{"formula": "Si", "case": "carbon–nitrogen complex (C_{Si}–N_{i}), charge 0, C1 symmetry, local vibrational mode: the 3rd highest of 5, mainly a stretch of Si-C", "xc": "HSE06 at r2SCAN's lattice", "harmonic wavenumber for a supercell of 64 lattice sites with single-k-point sampling [cm⁻¹]": 688}